DFT results

Within RPBE ΔSCF on r²SCAN+rVV10 geometries, a surface Ti atom (bonded to 5 N, and to C of the adsorbate; 0.1 Å below the adsorbate-free surface's top heavy atom) beside intact adsorbed AlEt3 on bare, unpassivated (100) TiN (coverage 0.86 per nm²) (remark: its lab check passed, but had no case like this) is found to have a Ti 2p3/2 relative binding energy (substrate line set to zero) of 0.03 eV.